Calculations on P-6m2 NbN(10-10) on R-3m RbNdSe2(10-14) with r2SCAN+rVV10 yield a shortest distance across of 2.95 Å and an interface dipole of 0.948 eV.
Calculations on an Au(111)/IrF3(0001) junction with r2SCAN+rVV10 yield a shortest distance across of 2.55 Å.